Calculated properties

## Co5CuAg6 in Cmmm, orthorhombic
BLYP results
net moment: 0.71 μB per atom

## Y3TiCo8 in R3m, at 5 GPa
PBEsol results
net moment: 0.00 μB per atom

## BeFe2Si in Fm-3m
PBEsol results
net moment: 0.27 μB per atom

## MnNiV2O7 in C2, monoclinic, uniaxially strained by -1.5% along [001]
r2SCAN+rVV10 results
remark: not the ground state
net moment: 0.64 μB per atom

## CuPbF6 in P-3
PBEsol results
remark: doubtful
net moment: 0.05 μB per atom

## Zr2FeGaC in P4/mmm, tetragonal
optB86b-vdW results
remark: not the ground state
net moment: 0.37 μB per atom

## Hf2MnTe4 in C2/m
PBEsol results
net moment: 0.54 μB per atom

## Co3Al4 in I4/mmm, tetragonal, (001) plane strained biaxially by +1.5%, remaining dimensions unchanged
r²SCAN results
net moment: 0.52 μB per atom

## NbMn2Te6 in C2/m, monoclinic, biaxial ε∥ = -1.6%, (010) plane
HSE06 results
net moment: 0.66 μB per atom

## Ca4FeNi2C5 in C2/m, monoclinic, biaxial ε∥ = -1.5%, (001) plane
HSE06 results
remark: not the ground state; doubtful: the run may have ended in a false, metastable or unconverged electronic or spin state
net moment: 0.24 μB per atom

## NiAgCo3 in Cm, monoclinic
PBEsol results
net moment: 1.13 μB per atom

## BaMn2As2O in P4/mmm, tetragonal, spiral magnetic structure, 120° turn angle
PBEsol results
net moment: 0.00 μB per atom

## Ti3WRu3Co in P4mm, tetragonal
r²SCAN results
net moment: 0.26 μB per atom

## Ni2GeO4 in Fd-3m, -3% uniaxial strain along [110]
PBEsol+U results
net moment: 0.57 μB per atom

## Mn3Sn2Se2 in R-3m, rhombohedral, same cell size and shape as Mn3Sn2S2
SCAN results
remark: doubtful: a control may not isolate what it is meant to, or may not be quite as described
net moment: 0.90 μB per atom

## TiNb2Mn3 in P4/mmm, tetragonal, [001] axis strained by +3.6%, remaining dimensions unchanged
PBEsol results
net moment: 0.00 μB per atom

## CoNi3 in P4/nmm, tetragonal
PBEsol+SOC results
net moment: 0.86 μB per atom
measured: Co0.25Ni0.75 (alloy, Fm-3m): saturation moment per atom = 0.89 μB

## CoPt2Ni6 in C2/m, monoclinic
MS-B86bl results
net moment: 0.79 μB per atom

## Cr2CdC in Cm, spins parallel
HISS results
remark: doubtful: the cell isn't fully relaxed
net moment: 1.69 μB per atom

## Pd3Co4Ru in Cm
PBEsol results
net moment: 1.03 μB per atom

## Mn3IrRhS8 in Cm, monoclinic, at 4 gigapascals
r²SCAN results
net moment: 0.85 μB per atom

## LaV2O6 in C2/m, monoclinic, (010) plane strained biaxially by +3%, remaining dimensions unchanged
vdW-DF2 results
net moment: 0.11 μB per atom

## Ba2CoPtN in P4/mmm
r²SCAN results
net moment: 0.00 μB per atom

## MnFe4Pt3Ni4 in Pmmm, orthorhombic
optB88-vdW results
net moment: 1.53 μB per atom